Calculations on N2ScTi (R-3m) (spin-orbit: if heavy) with r²SCAN yield a phonon-limited resistivity at 300 K along the best direction in r2SCAN, with any correction for spin-orbit coupling of 14.38 μΩ cm, a ratio of the highest to the lowest resistivity by direction in r2SCAN, with any correction for spin-orbit coupling of 1.06, a phonon-limited resistivity at 77 K by Ziman's formula in r2SCAN, with any correction for spin-orbit coupling of 0.72 μΩ cm, a rise of the phonon-limited resistivity with temperature at 300 K in r2SCAN, with any correction for spin-orbit coupling of 0.490 % per K, a Drude lifetime of the electrons at 300 K in r2SCAN, with any correction for spin-orbit coupling of 9.9 fs and a plasma energy in r2SCAN, with any correction for spin-orbit coupling of 5.74 eV.
With r²SCAN, we obtain for Al3NiSr (I4mm) (spin-orbit: if heavy) a phonon-limited resistivity at 300 K along the best direction in r2SCAN, with any correction for spin-orbit coupling of 15.30 μΩ cm, a ratio of the highest to the lowest resistivity by direction in r2SCAN, with any correction for spin-orbit coupling of 1.06, a phonon-limited resistivity at 77 K by Ziman's formula of 2.21 μΩ cm, a rise of the phonon-limited resistivity with temperature at 300 K in r2SCAN, with any correction for spin-orbit coupling of 0.372 % per K, a Drude lifetime of the electrons at 300 K in r2SCAN, with any correction for spin-orbit coupling of 11.3 fs and a plasma energy in r2SCAN, with any correction for spin-orbit coupling of 5.27 eV.
Calculations on MoCr2C (Cmcm) with r²SCAN yield a phonon-limited resistivity at 300 K along the best direction in r2SCAN, with any correction for spin-orbit coupling of 31.66 μΩ cm.
Calculations on GeMg2Ni3 (P63/mmc) (spin-orbit: if heavy) with r²SCAN yield a phonon-limited resistivity at 300 K along the best direction in r2SCAN, with any correction for spin-orbit coupling of 8.02 μΩ cm, a ratio of the highest to the lowest resistivity by direction in r2SCAN, with any correction for spin-orbit coupling of 2.55, a phonon-limited resistivity at 77 K by Ziman's formula in r2SCAN, with any correction for spin-orbit coupling of 1.63 μΩ cm, a rise of the phonon-limited resistivity with temperature at 300 K in r2SCAN, with any correction for spin-orbit coupling of 0.378 % per K, a Drude lifetime of the electrons at 300 K of 28.8 fs and a plasma energy in r2SCAN of 3.55 eV.
With r²SCAN, we obtain for Al3SrZn (I4mm) (spin-orbit: if heavy) a phonon-limited resistivity at 300 K along the best direction in r2SCAN, with any correction for spin-orbit coupling of 9.89 μΩ cm, a ratio of the highest to the lowest resistivity by direction in r2SCAN, with any correction for spin-orbit coupling of 4.73, a phonon-limited resistivity at 77 K by Ziman's formula of 1.65 μΩ cm, a rise of the phonon-limited resistivity with temperature at 300 K in r2SCAN, with any correction for spin-orbit coupling of 0.382 % per K, a Drude lifetime of the electrons at 300 K in r2SCAN, with any correction for spin-orbit coupling of 17.2 fs and a plasma energy in r2SCAN, with any correction for spin-orbit coupling of 4.60 eV.
Calculations on WC-type NV (spin-orbit: if heavy) with r²SCAN yield a phonon-limited resistivity at 300 K along the best direction in r2SCAN, with any correction for spin-orbit coupling of 19.39 μΩ cm, a ratio of the highest to the lowest resistivity by direction in r2SCAN, with any correction for spin-orbit coupling of 1.10, a phonon-limited resistivity at 77 K by Ziman's formula in r2SCAN, with any correction for spin-orbit coupling of 0.64 μΩ cm, a rise of the phonon-limited resistivity with temperature at 300 K of 0.578 % per K, a Drude lifetime of the electrons at 300 K in r2SCAN, with any correction for spin-orbit coupling of 94.9 fs and a plasma energy in r2SCAN, with any correction for spin-orbit coupling of 1.61 eV.
Experimentally, Si2Ti (Fddd) has a plasma energy of 4.2 eV (optical). Calculations on C40 Si2Ti (spin-orbit: if heavy) with r²SCAN yield a phonon-limited resistivity at 300 K along the best direction in r2SCAN, with any correction for spin-orbit coupling of 12.34 μΩ cm, a ratio of the highest to the lowest resistivity by direction in r2SCAN, with any correction for spin-orbit coupling of 1.42, a phonon-limited resistivity at 77 K by Ziman's formula in r2SCAN, with any correction for spin-orbit coupling of 0.87 μΩ cm, a rise of the phonon-limited resistivity with temperature at 300 K in r2SCAN, with any correction for spin-orbit coupling of 0.424 % per K, a Drude lifetime of the electrons at 300 K of 14.1 fs and a plasma energy in r2SCAN of 5.04 eV.
Calculations on InN2Ti3 (P63/mmc) with r²SCAN yield a phonon-limited resistivity at 300 K along the best direction in r2SCAN, with any correction for spin-orbit coupling of 74.67 μΩ cm.
Calculations on Be3Pd2Zr (P6/mmm) (spin-orbit: if heavy) with r²SCAN yield a phonon-limited resistivity at 300 K along the best direction in r2SCAN, with any correction for spin-orbit coupling of 19.68 μΩ cm, a ratio of the highest to the lowest resistivity by direction in r2SCAN, with any correction for spin-orbit coupling of 4.16, a phonon-limited resistivity at 77 K by Ziman's formula of 5.63 μΩ cm, a rise of the phonon-limited resistivity with temperature at 300 K in r2SCAN, with any correction for spin-orbit coupling of 0.379 % per K, a Drude lifetime of the electrons at 300 K in r2SCAN, with any correction for spin-orbit coupling of 4.7 fs and a plasma energy in r2SCAN, with any correction for spin-orbit coupling of 5.11 eV.
With r²SCAN, we obtain for RuYZr (Pnma) (spin-orbit: if heavy) a phonon-limited resistivity at 300 K along the best direction in r2SCAN, with any correction for spin-orbit coupling of 59.33 μΩ cm, a ratio of the highest to the lowest resistivity by direction in r2SCAN, with any correction for spin-orbit coupling of 3.13, a phonon-limited resistivity at 77 K by Ziman's formula in r2SCAN, with any correction for spin-orbit coupling of 18.78 μΩ cm, a rise of the phonon-limited resistivity with temperature at 300 K in r2SCAN, with any correction for spin-orbit coupling of 0.347 % per K, a Drude lifetime of the electrons at 300 K in r2SCAN, with any correction for spin-orbit coupling of 6.3 fs and a plasma energy in r2SCAN, with any correction for spin-orbit coupling of 2.88 eV.
With r²SCAN, we obtain for V2Mo3 (R-3m) (spin-orbit: if heavy) a phonon-limited resistivity at 300 K along the best direction in r2SCAN, with any correction for spin-orbit coupling of 6.97 μΩ cm, a ratio of the highest to the lowest resistivity by direction in r2SCAN, with any correction for spin-orbit coupling of 1.16, a phonon-limited resistivity at 77 K by Ziman's formula in r2SCAN, with any correction for spin-orbit coupling of 0.69 μΩ cm, a rise of the phonon-limited resistivity with temperature at 300 K in r2SCAN, with any correction for spin-orbit coupling of 0.394 % per K, a Drude lifetime of the electrons at 300 K in r2SCAN, with any correction for spin-orbit coupling of 17.0 fs and a plasma energy in r2SCAN, with any correction for spin-orbit coupling of 6.28 eV.
With r²SCAN, we obtain for Cu2GaZn2 (P3m1) (spin-orbit: if heavy) a phonon-limited resistivity at 300 K along the best direction in r2SCAN, with any correction for spin-orbit coupling of 5.57 μΩ cm, a ratio of the highest to the lowest resistivity by direction in r2SCAN, with any correction for spin-orbit coupling of 1.30, a phonon-limited resistivity at 77 K by Ziman's formula in r2SCAN, with any correction for spin-orbit coupling of 1.05 μΩ cm, a rise of the phonon-limited resistivity with temperature at 300 K in r2SCAN, with any correction for spin-orbit coupling of 0.355 % per K, a Drude lifetime of the electrons at 300 K in r2SCAN, with any correction for spin-orbit coupling of 15.1 fs and a plasma energy in r2SCAN, with any correction for spin-orbit coupling of 7.34 eV.
With r²SCAN, we obtain for NiSi2Y (Cmcm) (spin-orbit: if heavy) a phonon-limited resistivity at 300 K along the best direction in r2SCAN, with any correction for spin-orbit coupling of 14.65 μΩ cm, a ratio of the highest to the lowest resistivity by direction in r2SCAN, with any correction for spin-orbit coupling of 1.92, a phonon-limited resistivity at 77 K by Ziman's formula in r2SCAN, with any correction for spin-orbit coupling of 2.13 μΩ cm, a rise of the phonon-limited resistivity with temperature at 300 K in r2SCAN, with any correction for spin-orbit coupling of 0.388 % per K, a Drude lifetime of the electrons at 300 K in r2SCAN, with any correction for spin-orbit coupling of 11.8 fs and a plasma energy in r2SCAN, with any correction for spin-orbit coupling of 4.79 eV.
Calculations on Sc3Se2Si (Immm) (spin-orbit: if heavy) with r²SCAN yield a phonon-limited resistivity at 300 K along the best direction in r2SCAN, with any correction for spin-orbit coupling of 16.69 μΩ cm, a ratio of the highest to the lowest resistivity by direction in r2SCAN, with any correction for spin-orbit coupling of 1.28, a phonon-limited resistivity at 77 K by Ziman's formula in r2SCAN, with any correction for spin-orbit coupling of 2.17 μΩ cm, a rise of the phonon-limited resistivity with temperature at 300 K in r2SCAN, with any correction for spin-orbit coupling of 0.385 % per K, a Drude lifetime of the electrons at 300 K in r2SCAN, with any correction for spin-orbit coupling of 16.5 fs and a plasma energy in r2SCAN, with any correction for spin-orbit coupling of 3.93 eV.
Calculations on LiCa4Ni3H12 (Im-3m) (spin-orbit: if heavy) with r²SCAN yield a phonon-limited resistivity at 300 K along the best direction in r2SCAN, with any correction for spin-orbit coupling of 9.44 μΩ cm, a ratio of the highest to the lowest resistivity by direction in r2SCAN, with any correction for spin-orbit coupling of 1.00, a phonon-limited resistivity at 77 K by Ziman's formula in r2SCAN, with any correction for spin-orbit coupling of 0.55 μΩ cm, a rise of the phonon-limited resistivity with temperature at 300 K of 0.683 % per K, a Drude lifetime of the electrons at 300 K in r2SCAN, with any correction for spin-orbit coupling of 32.8 fs and a plasma energy in r2SCAN, with any correction for spin-orbit coupling of 3.97 eV.
With r²SCAN, we obtain for AlCY (Cmcm) a phonon-limited resistivity at 300 K along the best direction in r2SCAN, with any correction for spin-orbit coupling of 14.18 μΩ cm.
Calculations on Na4ScAs (I4/mmm) (spin-orbit: if heavy) with r²SCAN yield a phonon-limited resistivity at 300 K along the best direction in r2SCAN, with any correction for spin-orbit coupling of 7.64 μΩ cm, a ratio of the highest to the lowest resistivity by direction in r2SCAN, with any correction for spin-orbit coupling of 37.47, a phonon-limited resistivity at 77 K by Ziman's formula in r2SCAN, with any correction for spin-orbit coupling of 2.15 μΩ cm, a rise of the phonon-limited resistivity with temperature at 300 K in r2SCAN, with any correction for spin-orbit coupling of 0.351 % per K, a Drude lifetime of the electrons at 300 K of 29.6 fs and a plasma energy in r2SCAN of 3.82 eV.
Calculations on skutterudite NiP3 (spin-orbit: if heavy) with r²SCAN yield a phonon-limited resistivity at 300 K along the best direction in r2SCAN, with any correction for spin-orbit coupling of 65.44 μΩ cm, a ratio of the highest to the lowest resistivity by direction in r2SCAN, with any correction for spin-orbit coupling of 1.00, a phonon-limited resistivity at 77 K by Ziman's formula of 4.01 μΩ cm, a rise of the phonon-limited resistivity with temperature at 300 K in r2SCAN, with any correction for spin-orbit coupling of 0.446 % per K, a Drude lifetime of the electrons at 300 K in r2SCAN, with any correction for spin-orbit coupling of 10.1 fs and a plasma energy in r2SCAN, with any correction for spin-orbit coupling of 2.72 eV.
With r²SCAN, we obtain for Sc3NbN4 (Pm-3m) (spin-orbit: if heavy) a phonon-limited resistivity at 300 K along the best direction in r2SCAN, with any correction for spin-orbit coupling of 21.49 μΩ cm, a ratio of the highest to the lowest resistivity by direction in r2SCAN, with any correction for spin-orbit coupling of 1.00, a phonon-limited resistivity at 77 K by Ziman's formula in r2SCAN, with any correction for spin-orbit coupling of 2.19 μΩ cm, a rise of the phonon-limited resistivity with temperature at 300 K in r2SCAN, with any correction for spin-orbit coupling of 0.428 % per K, a Drude lifetime of the electrons at 300 K in r2SCAN, with any correction for spin-orbit coupling of 6.6 fs and a plasma energy in r2SCAN, with any correction for spin-orbit coupling of 5.89 eV.
With r²SCAN, we obtain for SiZr2 (I4/mcm) (spin-orbit: if heavy) a phonon-limited resistivity at 300 K along the best direction in r2SCAN, with any correction for spin-orbit coupling of 12.04 μΩ cm, a ratio of the highest to the lowest resistivity by direction in r2SCAN, with any correction for spin-orbit coupling of 2.61, a phonon-limited resistivity at 77 K by Ziman's formula in r2SCAN, with any correction for spin-orbit coupling of 2.44 μΩ cm, a rise of the phonon-limited resistivity with temperature at 300 K in r2SCAN, with any correction for spin-orbit coupling of 0.380 % per K, a Drude lifetime of the electrons at 300 K in r2SCAN, with any correction for spin-orbit coupling of 19.0 fs and a plasma energy in r2SCAN, with any correction for spin-orbit coupling of 3.54 eV.
With r²SCAN, we obtain for AsNiZn (F-43m) (spin-orbit: if heavy) a phonon-limited resistivity at 300 K along the best direction in r2SCAN, with any correction for spin-orbit coupling of 19.00 μΩ cm, a ratio of the highest to the lowest resistivity by direction in r2SCAN, with any correction for spin-orbit coupling of 1.00, a phonon-limited resistivity at 77 K by Ziman's formula in r2SCAN, with any correction for spin-orbit coupling of 3.54 μΩ cm, a rise of the phonon-limited resistivity with temperature at 300 K in r2SCAN, with any correction for spin-orbit coupling of 0.353 % per K, a Drude lifetime of the electrons at 300 K in r2SCAN, with any correction for spin-orbit coupling of 6.5 fs and a plasma energy in r2SCAN, with any correction for spin-orbit coupling of 6.30 eV.
With r²SCAN, we obtain for Ba3Ga2Ge2 (Immm) a phonon-limited resistivity at 300 K along the best direction in r2SCAN, with any correction for spin-orbit coupling of 52.61 μΩ cm.
With r²SCAN, we obtain for InPTi2 (P63/mmc) (spin-orbit: if heavy) a phonon-limited resistivity at 300 K along the best direction in r2SCAN, with any correction for spin-orbit coupling of 24.68 μΩ cm, a ratio of the highest to the lowest resistivity by direction in r2SCAN, with any correction for spin-orbit coupling of 1.68, a phonon-limited resistivity at 77 K by Ziman's formula in r2SCAN, with any correction for spin-orbit coupling of 4.97 μΩ cm, a rise of the phonon-limited resistivity with temperature at 300 K in r2SCAN, with any correction for spin-orbit coupling of 0.376 % per K, a Drude lifetime of the electrons at 300 K in r2SCAN, with any correction for spin-orbit coupling of 23.5 fs and a plasma energy in r2SCAN, with any correction for spin-orbit coupling of 2.48 eV.
Calculations on CuAu-type InMg (spin-orbit: if heavy) with r²SCAN yield a phonon-limited resistivity at 300 K along the best direction in r2SCAN, with any correction for spin-orbit coupling of 5.10 μΩ cm, a ratio of the highest to the lowest resistivity by direction in r2SCAN, with any correction for spin-orbit coupling of 1.22, a phonon-limited resistivity at 77 K by Ziman's formula in r2SCAN, with any correction for spin-orbit coupling of 1.09 μΩ cm, a rise of the phonon-limited resistivity with temperature at 300 K in r2SCAN, with any correction for spin-orbit coupling of 0.347 % per K, a Drude lifetime of the electrons at 300 K of 9.7 fs and a plasma energy in r2SCAN of 9.63 eV.
Calculations on AlRh4Zn3 (Im-3m) (spin-orbit: if heavy) with r²SCAN yield a phonon-limited resistivity at 300 K along the best direction in r2SCAN, with any correction for spin-orbit coupling of 4.66 μΩ cm, a ratio of the highest to the lowest resistivity by direction in r2SCAN, with any correction for spin-orbit coupling of 1.00, a phonon-limited resistivity at 77 K by Ziman's formula in r2SCAN, with any correction for spin-orbit coupling of 0.73 μΩ cm, a rise of the phonon-limited resistivity with temperature at 300 K in r2SCAN, with any correction for spin-orbit coupling of 0.362 % per K, a Drude lifetime of the electrons at 300 K in r2SCAN, with any correction for spin-orbit coupling of 26.6 fs and a plasma energy in r2SCAN, with any correction for spin-orbit coupling of 6.28 eV.
With r²SCAN, we obtain for C4Cr3Tc2 (P63/mmc) a phonon-limited resistivity at 300 K along the best direction in r2SCAN, with any correction for spin-orbit coupling of 11.96 μΩ cm.
With r²SCAN, we obtain for 413 MAX phase AlN3Ti4 (spin-orbit: if heavy) a phonon-limited resistivity at 300 K along the best direction in r2SCAN, with any correction for spin-orbit coupling of 43.85 μΩ cm, a ratio of the highest to the lowest resistivity by direction in r2SCAN, with any correction for spin-orbit coupling of 1.04, a phonon-limited resistivity at 77 K by Ziman's formula in r2SCAN, with any correction for spin-orbit coupling of 2.58 μΩ cm, a rise of the phonon-limited resistivity with temperature at 300 K in r2SCAN, with any correction for spin-orbit coupling of 0.464 % per K, a Drude lifetime of the electrons at 300 K in r2SCAN, with any correction for spin-orbit coupling of 39.5 fs and a plasma energy in r2SCAN, with any correction for spin-orbit coupling of 1.66 eV.
Calculations on B2C4Y (Cmmm) (spin-orbit: if heavy) with r²SCAN yield a phonon-limited resistivity at 300 K along the best direction in r2SCAN, with any correction for spin-orbit coupling of 12.75 μΩ cm, a ratio of the highest to the lowest resistivity by direction in r2SCAN, with any correction for spin-orbit coupling of 1.10, a phonon-limited resistivity at 77 K by Ziman's formula in r2SCAN, with any correction for spin-orbit coupling of 1.13 μΩ cm, a rise of the phonon-limited resistivity with temperature at 300 K in r2SCAN, with any correction for spin-orbit coupling of 0.493 % per K, a Drude lifetime of the electrons at 300 K in r2SCAN, with any correction for spin-orbit coupling of 19.9 fs and a plasma energy in r2SCAN, with any correction for spin-orbit coupling of 4.32 eV.
With r²SCAN, we obtain for Ca2Cu3Mg2Zn12 (R-3m) (spin-orbit: if heavy) a phonon-limited resistivity at 300 K along the best direction in r2SCAN, with any correction for spin-orbit coupling of 12.64 μΩ cm, a ratio of the highest to the lowest resistivity by direction in r2SCAN, with any correction for spin-orbit coupling of 1.17, a phonon-limited resistivity at 77 K by Ziman's formula in r2SCAN, with any correction for spin-orbit coupling of 2.34 μΩ cm, a rise of the phonon-limited resistivity with temperature at 300 K in r2SCAN, with any correction for spin-orbit coupling of 0.358 % per K, a Drude lifetime of the electrons at 300 K in r2SCAN, with any correction for spin-orbit coupling of 13.2 fs and a plasma energy in r2SCAN, with any correction for spin-orbit coupling of 5.15 eV.
With r²SCAN, we obtain for Fe4Co4GaAl4Si3 (P-43m) (spin-orbit: if heavy) a phonon-limited resistivity at 300 K along the best direction in r2SCAN, with any correction for spin-orbit coupling of 2.66 μΩ cm, a ratio of the highest to the lowest resistivity by direction in r2SCAN, with any correction for spin-orbit coupling of 1.00, a phonon-limited resistivity at 77 K by Ziman's formula in r2SCAN, with any correction for spin-orbit coupling of 0.16 μΩ cm, a rise of the phonon-limited resistivity with temperature at 300 K in r2SCAN, with any correction for spin-orbit coupling of 0.450 % per K, a Drude lifetime of the electrons at 300 K in r2SCAN, with any correction for spin-orbit coupling of 130.9 fs and a plasma energy in r2SCAN, with any correction for spin-orbit coupling of 3.75 eV.
Calculations on AlNTi2 MAX phase (spin-orbit: if heavy) with r²SCAN yield a phonon-limited resistivity at 300 K along the best direction in r2SCAN, with any correction for spin-orbit coupling of 15.91 μΩ cm, a ratio of the highest to the lowest resistivity by direction in r2SCAN, with any correction for spin-orbit coupling of 1.51, a phonon-limited resistivity at 77 K by Ziman's formula in r2SCAN, with any correction for spin-orbit coupling of 0.95 μΩ cm, a rise of the phonon-limited resistivity with temperature at 300 K in r2SCAN, with any correction for spin-orbit coupling of 0.456 % per K, a Drude lifetime of the electrons at 300 K of 17.6 fs and a plasma energy in r2SCAN of 3.94 eV.
Calculations on PS4Sc5 (I4/m) (spin-orbit: if heavy) with r²SCAN yield a phonon-limited resistivity at 300 K along the best direction in r2SCAN, with any correction for spin-orbit coupling of 21.78 μΩ cm, a ratio of the highest to the lowest resistivity by direction in r2SCAN, with any correction for spin-orbit coupling of 1.15, a phonon-limited resistivity at 77 K by Ziman's formula of 2.87 μΩ cm, a rise of the phonon-limited resistivity with temperature at 300 K in r2SCAN, with any correction for spin-orbit coupling of 0.378 % per K, a Drude lifetime of the electrons at 300 K in r2SCAN, with any correction for spin-orbit coupling of 6.8 fs and a plasma energy in r2SCAN, with any correction for spin-orbit coupling of 5.51 eV.